1. Mn substituting for Al at the Σ5 (310)[001] symmetric tilt grain boundary in θ-CuAl2, substituting for Al 2.3 Å from the boundary plane, one solute atom per 0.91 nm²: DFT-r2SCAN (remark: not checked against measurements) energy of the segregated solute minus that of the solute on a substitutional site in bulk CuAl2 -0.06 eV